Simulation summary

Formula	Space group	System	Functional	Lowest optical phonon at the zone centre (negative if imaginary) [cm⁻¹]
cubic manganese aluminum	Pm-3m, #221	-1% (111) biaxial strain	SevenNet-l3i5 (machine-learned potential)	303.1